Simulation summary

Q: What does DFT-PBEsol give for L12 Co3Al?
A: The net magnetic moment is 0.94 μB per atom.

Task: estimate the AM05 result for TiYAl2O6 (Imm2, No. 44).
Answer: net magnetic moment 0.10 μB per atom

Q: What does rSCAN give for Co3Ni2Cu (P-3m1, No. 164)?
A: The net magnetic moment is 1.14 μB per atom.

Q: What does DFT-PBEsol give for Fe3Pt2Pd3Ni4 (P2/m, No. 10)?
A: The net magnetic moment is 1.16 μB per atom.

Task: estimate the DFT (r2SCAN) result for Sr2CoAg (P4/mmm, No. 123).
Answer: net magnetic moment 0.19 μB per atom

Task: estimate the PBE+U result for FeHfF7 (P21/m, No. 11).
Answer: net magnetic moment 0.00 μB per atom

Task: estimate the LAK result for C14 Laves phase TiFe2 (P63/mmc, No. 194) (-4.5% biaxial strain parallel to (0001)) (remark: doubtful).
Answer: net magnetic moment 1.09 μB per atom

Q: What does DFT (LDA) give for Sr2MnRePb4 (I-4m2, No. 119)?
A: The net magnetic moment is 0.41 μB per atom.

Task: estimate the PBEsol+U result for MnZnSb2O7 (C2, No. 5).
Answer: net magnetic moment 0.45 μB per atom

Task: estimate the RPBE result for Ni4TiSnO8 (F-43m) (remark: not the ground state).
Answer: net magnetic moment 0.57 μB per atom

Q: What does DFT-PBE give for CaMnO2 (I41/amd)?
A: The net magnetic moment is 0.00 μB per atom.

Q: What does DFT-PBE give for elpasolite Rb2KVF6?
A: The net magnetic moment is 0.20 μB per atom.

Q: What does DFT-PBEsol give for Co2OTe (P3m1, No. 156) (+3.6% [11-20] uniaxial strain, lateral dimensions fixed)?
A: The net magnetic moment is 0.65 μB per atom.

Q: What does DFT-PBEsol give for B8 FeO (P63/mmc, No. 194) (uniaxially strained by +3% along [11-20])?
A: The net magnetic moment is 0.00 μB per atom.

Task: estimate the DFT-PBEsol result for CoPt3Ni2 (C2/m, No. 12) (+0.75% biaxial strain parallel to (001)).
Answer: net magnetic moment 0.69 μB per atom

Q: What does DFT-PBEsol give for TiCr2NbO8 (Cmmm, No. 65)?
A: The net magnetic moment is 0.42 μB per atom.

Q: What does DFT-PBEsol give for Fe3PdNi2 (C2/m) (-1% biaxial strain in the (001) plane)?
A: The net magnetic moment is 1.57 μB per atom.

Task: estimate the DFT (r2SCAN) result for Li3FeN2 (Ibam, No. 72).
Answer: net magnetic moment 0.32 μB per atom

Q: What does DFT (LDA) give for antiperovskite Co3SnC (Pm-3m) (+2.4% biaxial strain in the (001) plane, other dimensions held)?
A: The net magnetic moment is 0.25 μB per atom.

Task: estimate the DFT (r2SCAN) result for Co4InGe3 (R3, No. 146).
Answer: net magnetic moment 0.38 μB per atom

Experimentally, Fe0.25Ni0.75 (Pm-3m) has a saturation moment per atom of 1.22 μB (single crystal, 300 K, atomically ordered, volume magnetization).
Task: estimate the DFT-PBE result for FeNi3 (Pmmm, No. 47).
Answer: net magnetic moment 1.14 μB per atom

Q: What does DFT-PBE give for IrNi2Cu (P4/mmm, No. 123)?
A: The net magnetic moment is 0.40 μB per atom.

Q: What does rev-vdW-DF2 give for VCl2I2 (Cmmm, No. 65) (lattice parameters set to TaCl2I2 values)?
A: The net magnetic moment is 0.20 μB per atom.

Task: estimate the RPBE result for MnZnS2 (Cm) (-0.5% biaxial strain in the (001) plane).
Answer: net magnetic moment 0.00 μB per atom

Task: estimate the DFT-PBEsol result for Zr2FeSe2S2 (Cm, No. 8) (+1% biaxial strain parallel to (001)).
Answer: net magnetic moment 0.29 μB per atom

Q: What does PBE+D3(BJ) give for V2WMoS8 (P-6m2, No. 187)?
A: The net magnetic moment is 0.12 μB per atom.

Task: estimate the vdW-DF-C09 result for CoNi2Ag3 (Cm, No. 8).
Answer: net magnetic moment 0.43 μB per atom

Q: What does PBEsol+U give for VAlO3 (R32) (remark: doubtful: the cell isn't fully relaxed)?
A: The net magnetic moment is 0.40 μB per atom.

Task: estimate the DFT-PBEsol result for Mn2FeTe3 (R-3c, No. 167) (4 GPa).
Answer: net magnetic moment 0.89 μB per atom

Task: estimate the revPBE result for GdLaRu4Si4 (Cmmm, No. 65).
Answer: net magnetic moment 0.72 μB per atom

Q: What does DFT-PBEsol give for HfWCoSi2 (I-4m2, No. 119) (+1.5% biaxial strain parallel to (001))?
A: The net magnetic moment is 0.15 μB per atom.

Q: What does DFT (r2SCAN) give for Fe2PtNi (Cmmm)?
A: The net magnetic moment is 1.72 μB per atom.